Crystal, System, Method, Remark, "Change in transition-state energy from the clean surface, with both energies relative to the gas [eV]"
reaction Ru(CH2CHCHCH2)(PhEt)* + O* → Ru(cyclo[C(CHCH3)CHCHCHCHCH])(CH2CHCHCH2)* + OH* on Ru(0001) precovered with 5.0 O per nm², "1.59 nm² cell, PhEt: ethylbenzene", RPBE//rev-vdW-DF2, the clean surface's cell may differ in width, 1.12
elementary step SiH3N(CH3)2* → SiH2N(CH3)2* + H* on the Si termination of Mo3Si(110) at 7.4 nm⁻² Br precoverage, A = 1.35 nm², RPBE//rev-vdW-DF2, getting through the layer probably has a higher barrier; it binds differently on the clean surface, 3.43
IrH(CO)4* → Ir(CO)4* + H* on Ir(111) precovered with 7.8 O/nm², A = 1.03 nm², optB88-vdW//rev-vdW-DF2, "the same calculation in rev-vdW-DF2 missed its lab check on clean surfaces' barriers; the layer rearranges into a higher form than its reference, and a lower one may exist; the clean surface's value is doubtful", 2.16
Co(CO)3(NO)* dissociation to Co(CO)3* and NO* on the Si-terminated CoSi2(111) surface at a precoverage of 5.4 Co nm⁻², A = 1.12 nm², optB88-vdW//rev-vdW-DF2, the same calculation in rev-vdW-DF2 missed its lab check on clean surfaces' barriers; the clean surface's value is doubtful; it binds differently on the clean surface, -2.01
dissociation of adsorbed SiH3CH3 into adsorbed SiH2CH3 and adsorbed H on the Si-terminated (011) surface of IrSi (b < a < c setting) precovered with 5.1 F per nm², A = 1.57 nm², RPBE//rev-vdW-DF2, the clean surface's value is doubtful, -0.01
reaction Rh(EtCp)(chd)* + O* → Rh(chd)* + cyclo[C(CH2CH3)(O)CHCHCHCH]* on Rh(211) precovered with 7.9 O per nm², "1.78 nm² cell, chd: 1,3-cyclohexadiene", r2SCAN+rVV10//rev-vdW-DF2, "the same calculation in rev-vdW-DF2 missed its lab check on clean surfaces' barriers; the surface itself rearranges; the layer rearranges into a higher form than its reference, and a lower one may exist; DFT didn't follow the whole path; the slab's lower magnetic state isn't used; the clean surface's cell may differ in width; the clean surface's value is doubtful; it binds differently on the clean surface", 2.09
reaction Ni(CH2CHCH2)(Cp)* → Ni(Cp)* + CH2CHCH2* on Ni-terminated δ-Ni2Si(100) (axes b < a < c) precovered with 2.9 N(CH3)2 per nm², A = 1.05 nm², optB88-vdW//rev-vdW-DF2, "the same calculation in rev-vdW-DF2 missed its lab check on clean surfaces' barriers; the surface itself rearranges; the layer rearranges into a higher form than its reference, and a lower one may exist; it binds differently on the clean surface; the clean surface's value is doubtful", 2.32
the reaction Ni(Me-amd)2* → Ni(Me-amd)* + Me-amd* on Al/Ni-terminated NiAl(110) precovered with 7.3 CH3 per nm², "1.64 nm² cell, Me-amd: N,N'-dimethylacetamidinate", rev-vdW-DF2, this method missed its lab check on clean surfaces' barriers; it binds differently on the clean surface, 2.23
the reaction Si2Cl6* → SiCl2SiCl3* + Cl* on Si-terminated C54-TiSi2(111) precovered with 5.1 I per nm², 1.36 nm² cell, optB88-vdW//rev-vdW-DF2, "the same calculation in rev-vdW-DF2 missed its lab check on clean surfaces' barriers; the layer rearranges into a higher form than its reference, and a lower one may exist; only an estimate, as no saddle converged; it binds differently on the clean surface", 1.81
reaction Al(CH3)2Cl* → Al(CH3)2* + Cl* on Al-terminated RuAl(100) precovered with 2.5 Me-amd per nm², "1.61 nm² cell, Me-amd: N,N'-dimethylacetamidinate", RPBE//rev-vdW-DF2, "the saddle has no imaginary mode on a rigid slab; the layer rearranges into a higher form than its reference, and a lower one may exist; the clean surface's cell may differ in width", 1.43
the reaction Mo((CH3)3CN)2Cl2* + H* → Mo((CH3)3CN)2Cl* + HCl* on Mo(110) precovered with 11.4 H per nm², 1.75 nm² cell, optB88-vdW//rev-vdW-DF2, "the same calculation in rev-vdW-DF2 missed its lab check on clean surfaces' barriers; the clean surface was searched harder than the layer; only an estimate, as no saddle converged; the clean surface's cell may differ in width; the clean surface's value is doubtful", 1.58
reaction ScCp2Cl* → ScCpCl* + (Cp)* on Al/Sc-terminated Al3Sc(111) precovered with 3.4 CH3CH(CH2)CH3 per nm², A = 2.03 nm², optB88-vdW//rev-vdW-DF2, the same calculation in rev-vdW-DF2 missed its lab check on clean surfaces' barriers; DFT didn't follow the whole path; it binds differently on the clean surface; the clean surface's value is doubtful, 3.08